Task: estimate the HSE06 result for CdIn3GeN5 (space group P2_1).
Answer: min[E_CB2(k) − E_CB1(k)] for k near the CBM (HSE06, up to 5 eV) 1.67 eV

Task: estimate the HSE06 result for Hg4InGa7O16 (space group R-3m) (carriers: electrons).
Answer: min[E_CB2(k) − E_CB1(k)] for k near the CBM (HSE06, up to 5 eV) 2.46 eV

Q: What does HSE06 give for InGaN2 (space group Pna21) (carriers: electrons)?
A: The min[E_CB2(k) − E_CB1(k)] for k near the CBM (HSE06, up to 5 eV) is 2.84 eV.